Simulation summary

We ran HSE06 on r2SCAN geometries on a Zn atom (neighbours O at 1.94, 1.98, 2.00, 2.20 and 2.27 Å; H at 1.79 Å; nearest metal Ga at 2.88 Å; 1.79 Å from the defect) at interstitial H (charge 0; as H on metal; nearest metals Zn at 1.8 Å, Zn at 1.8 Å, Zn at 2.8 Å, Ga at 3.1 Å and Ga at 3.1 Å) in low-density amorphous InGaZnO<sub>4</sub> (5.53 g/cm³) (remark: a learned potential made the glass; the structure isn't a minimum in HSE06; this form is never the stable one in HSE06) and found that its N<sub>s</sub>↑ − N<sub>s</sub>↓ in the atom's PAW sphere is -0.014 electrons, its p-electron spin moment of the atom within its PAW sphere is -0.009 electrons and its d-orbital spin population in the atom's PAW sphere is 0.080 electrons.
We ran LAK on r2SCAN geometries on an In atom (neighbours O at 2.03, 2.13, 2.22, 2.23, 2.28 and 2.31 Å; nearest metal Zn at 3.14 Å; 4.95 Å from the defect) at an O vacancy holding one H (charge 0; as H on metal; the missing O was bonded to 3 In and 1 Zn; nearest metals Zn at 1.9 Å, In at 2.2 Å, In at 2.8 Å, In at 3.4 Å and Zn at 3.8 Å) in amorphous mixed oxide of indium, gallium and zinc in the atomic proportions 1:1:2 (remark: a learned potential made the glass; this form is never the stable one in HSE06) and found that its N<sub>s</sub>↑ − N<sub>s</sub>↓ in the atom's PAW sphere is 0.001 electrons, its p-electron spin moment of the atom within its PAW sphere is 0.000 electrons and its d-orbital spin population in the atom's PAW sphere is 0.000 electrons.
When a Ga atom (neighbours O at 1.80, 1.87, 1.88 and 1.88 Å; nearest metal Zn at 2.99 Å; 4.92 Å from the defect) at an O vacancy (charge +1; the missing O was bonded to 3 Ga; nearest metals Ga at 1.6 Å, Ga at 1.9 Å, Ga at 2.4 Å, Zn at 3.5 Å and Zn at 3.7 Å) in amorphous GaZnO_x (Ga/Zn = 1/2) is calculated with r2SCAN (remark: a learned potential made the glass; this form is never the stable one in HSE06), the N<sub>s</sub>↑ − N<sub>s</sub>↓ in the atom's PAW sphere is 0.002 electrons, the p-electron spin moment of the atom within its PAW sphere is 0.003 electrons and the d-orbital spin population in the atom's PAW sphere is 0.001 electrons.
When an O atom (neighbours Zn at 1.92 Å (which has 4 O), Zn at 1.97 Å (4 O), In at 2.09 Å (5 O), Zn at 2.19 Å (5 O); 2.55 Å from the defect) at interstitial H (charge 0; as H on metal; nearest metals Zn at 1.7 Å, Zn at 1.8 Å, In at 2.4 Å, Zn at 3.2 Å and In at 3.3 Å) in amorphous In-Zn oxide (In:Zn = 1:1) is calculated with HSE06 on r2SCAN geometries (remark: a learned potential made the glass; the structure isn't a minimum in HSE06; this form is never the stable one in HSE06), the N<sub>s</sub>↑ − N<sub>s</sub>↓ in the atom's PAW sphere is 0.003 electrons and the p-electron spin moment of the atom within its PAW sphere is 0.146 electrons.
We ran LAK on r2SCAN geometries on an O atom (neighbours Ga at 1.84 Å (which has 4 O), Ga at 1.89 Å (3 O), Ga at 1.91 Å (5 O); 3.19 Å from the defect) at an O vacancy (charge +1; the missing O was bonded to 1 Ga and 2 Zn; nearest metals Ga at 1.9 Å, Zn at 2.3 Å, Zn at 2.5 Å, Ga at 3.3 Å and Ga at 3.5 Å) in amorphous Ga-Zn oxide (Ga:Zn = 5:1) (remark: a learned potential made the glass; this form is never the stable one in HSE06) and found that its N<sub>s</sub>↑ − N<sub>s</sub>↓ in the atom's PAW sphere is 0.007 electrons and its p-electron spin moment of the atom within its PAW sphere is 0.047 electrons.
We ran r2SCAN on an O atom (neighbours Ga at 1.85 Å (which has 3 O), Ga at 1.89 Å (5 O), Ga at 1.99 Å (5 O); 5.03 Å from the defect) at an O vacancy holding two H (charge +1; as one H on metal and a hydroxyl; the missing O was bonded to 3 Ga; nearest metals Ga at 2.0 Å, Ga at 2.2 Å, Ga at 2.6 Å, Ga at 2.7 Å and Ga at 2.9 Å) in Ga<sub>2</sub>O<sub>3</sub> in the amorphous phase (remark: a learned potential made the glass; this form is never the stable one in HSE06) and found that its N<sub>s</sub>↑ − N<sub>s</sub>↓ in the atom's PAW sphere is 0.007 electrons and its p-electron spin moment of the atom within its PAW sphere is 0.046 electrons.
We ran r2SCAN on an In atom (neighbours O at 2.06, 2.17, 2.18 and 2.31 Å; nearest metal Zn at 3.01 Å; 2.12 Å from the defect) with the most spin in its sphere at an O vacancy (charge +1; the missing O was bonded to 3 In and 1 Zn; nearest metals Zn at 2.0 Å, In at 2.1 Å, In at 2.5 Å, In at 3.0 Å and Zn at 3.6 Å) in amorphous In-Ga-Zn oxide (In:Ga:Zn = 4:2:3) (remark: a learned potential made the glass; it may ionize in a larger cell; this form is never the stable one in HSE06) and found that its N<sub>s</sub>↑ − N<sub>s</sub>↓ in the atom's PAW sphere is 0.077 electrons, its p-electron spin moment of the atom within its PAW sphere is 0.041 electrons and its d-orbital spin population in the atom's PAW sphere is 0.008 electrons.
When an H atom (neighbours In at 1.83 Å (which has 4 O), Zn at 1.86 Å (3 O); nearest O at 2.56 and 2.76 Å) at an O vacancy holding two H (charge +1; as two H on metals; the missing O was bonded to 1 In and 3 Zn; nearest metals In at 1.9 Å, Zn at 2.1 Å, Zn at 2.2 Å, Zn at 2.4 Å and In at 3.3 Å) in amorphous InZnO_x (In/Zn = 1/3) is calculated with HSE06 on r2SCAN geometries (remark: a learned potential made the glass; the structure isn't a minimum in HSE06; this form is never the stable one in HSE06), the N<sub>s</sub>↑ − N<sub>s</sub>↓ in the atom's PAW sphere is 0.003 electrons.
We ran r2SCAN on a Ga atom (neighbours O at 1.83, 1.83, 1.86 and 1.87 Å; nearest metal Zn at 3.12 Å; 4.72 Å from the defect) at an O vacancy (charge +1; the missing O was bonded to 2 Ga and 2 Zn; nearest metals Ga at 1.9 Å, Zn at 1.9 Å, Zn at 2.5 Å, Zn at 3.0 Å and Ga at 3.1 Å) in amorphous Ga-Zn oxide (Ga:Zn = 1:1) (remark: a learned potential made the glass; this form is never the stable one in HSE06) and found that its N<sub>s</sub>↑ − N<sub>s</sub>↓ in the atom's PAW sphere is 0.007 electrons, its p-electron spin moment of the atom within its PAW sphere is 0.006 electrons and its d-orbital spin population in the atom's PAW sphere is 0.001 electrons.
When an H atom (neighbours Zn at 1.68 Å (which has 4 O); nearest O at 2.27 and 2.62 Å) at interstitial H (charge 0; as H on metal; nearest metals Zn at 1.7 Å, Ga at 2.5 Å, In at 2.8 Å, Ga at 2.9 Å and In at 2.9 Å) in amorphous In-Ga-Zn oxide (In:Ga:Zn = 3:2:1) is calculated with HSE06 on r2SCAN geometries (remark: a learned potential made the glass; this form is never the stable one in HSE06), the N<sub>s</sub>↑ − N<sub>s</sub>↓ in the atom's PAW sphere is 0.236 electrons.
We ran r2SCAN on an O atom (neighbours Ga at 1.80 Å (which has 4 O), Ga at 1.89 Å (3 O), Zn at 1.95 Å (4 O); 2.62 Å from the defect) at an O vacancy (charge +1; the missing O was bonded to 3 Ga; nearest metals Ga at 1.7 Å, Ga at 2.4 Å, Zn at 3.3 Å, Zn at 3.4 Å and Ga at 3.5 Å) in amorphous GaZnO_x (Ga/Zn = 2/1) (remark: a learned potential made the glass; this form is never the stable one in HSE06) and found that its N<sub>s</sub>↑ − N<sub>s</sub>↓ in the atom's PAW sphere is 0.007 electrons and its p-electron spin moment of the atom within its PAW sphere is 0.067 electrons.
When an O atom (neighbours Ga at 1.90 Å (which has 4 O), Ga at 1.91 Å (3 O), Zn at 2.07 Å (3 O), Zn at 2.20 Å (4 O); 2.7 Å from the defect) at an O vacancy holding one H (charge 0; as H on metal; the missing O was bonded to 1 In, 1 Ga and 2 Zn; nearest metals Zn at 1.7 Å, Zn at 1.9 Å, Ga at 2.2 Å, In at 2.4 Å and Ga at 3.5 Å) in amorphous mixed oxide of indium, gallium and zinc in the atomic proportions 1:4:1 is calculated with r2SCAN (remark: a learned potential made the glass; this form is never the stable one in HSE06), the N<sub>s</sub>↑ − N<sub>s</sub>↓ in the atom's PAW sphere is 0.009 electrons and the p-electron spin moment of the atom within its PAW sphere is 0.054 electrons.
We ran r2SCAN on a Zn atom (neighbours O at 1.95, 1.97, 1.98, 2.16 and 2.34 Å; nearest metal Ga at 2.88 Å; 4.8 Å from the defect) at an O vacancy (charge +1; the missing O was bonded to 1 In, 1 Ga and 1 Zn; nearest metals Ga at 2.1 Å, In at 2.1 Å, Zn at 2.5 Å, Zn at 3.2 Å and Ga at 3.4 Å) in amorphous mixed oxide of indium, gallium and zinc in the atomic proportions 1:3:6 (remark: a learned potential made the glass; this form is never the stable one in HSE06) and found that its N<sub>s</sub>↑ − N<sub>s</sub>↓ in the atom's PAW sphere is 0.004 electrons, its p-electron spin moment of the atom within its PAW sphere is 0.002 electrons and its d-orbital spin population in the atom's PAW sphere is 0.000 electrons.
We ran LAK on r2SCAN geometries on an In atom (neighbours O at 2.08, 2.11, 2.12, 2.23 and 2.23 Å; nearest metal Zn at 2.92 Å; 4.81 Å from the defect) at an O vacancy (charge +1; the missing O was bonded to 2 In, 1 Ga and 1 Zn; nearest metals Ga at 1.8 Å, In at 2.0 Å, Zn at 2.4 Å, In at 2.7 Å and In at 3.6 Å) in amorphous mixed oxide of indium, gallium and zinc in the atomic proportions 5:1:6 (remark: a learned potential made the glass; this form is never the stable one in HSE06) and found that its N<sub>s</sub>↑ − N<sub>s</sub>↓ in the atom's PAW sphere is 0.002 electrons, its p-electron spin moment of the atom within its PAW sphere is 0.002 electrons and its d-orbital spin population in the atom's PAW sphere is 0.001 electrons.
We ran HSE06 on r2SCAN geometries on a Ga atom (neighbours O at 1.83, 1.84 and 1.88 Å; nearest metal In at 3.14 Å; 1.79 Å from the defect) with the most spin in its sphere at an O vacancy (charge +1; the missing O was bonded to 2 In and 1 Ga; nearest metals Ga at 1.8 Å, In at 2.1 Å, In at 2.7 Å, In at 2.9 Å and In at 3.7 Å) in amorphous InGaO_x (In/Ga = 3/1) (remark: a learned potential made the glass; this form is never the stable one in HSE06) and found that its N<sub>s</sub>↑ − N<sub>s</sub>↓ in the atom's PAW sphere is 0.095 electrons, its p-electron spin moment of the atom within its PAW sphere is 0.106 electrons and its d-orbital spin population in the atom's PAW sphere is 0.009 electrons.
We ran HSE06 on r2SCAN geometries on an O atom (neighbours Ga at 1.83 Å (which has 4 O), Ga at 1.89 Å (3 O), Ga at 1.91 Å (5 O); 2.71 Å from the defect) at an O vacancy holding one H (charge 0; as H on metal; the missing O was bonded to 3 Ga; nearest metals Ga at 1.7 Å, Ga at 2.0 Å, Ga at 2.1 Å, Ga at 3.4 Å and Ga at 3.6 Å) in amorphous mixed oxide of indium, gallium and zinc in the atomic proportions 1:3:2 (remark: a learned potential made the glass; this form is never the stable one in HSE06) and found that its N<sub>s</sub>↑ − N<sub>s</sub>↓ in the atom's PAW sphere is 0.005 electrons and its p-electron spin moment of the atom within its PAW sphere is 0.033 electrons.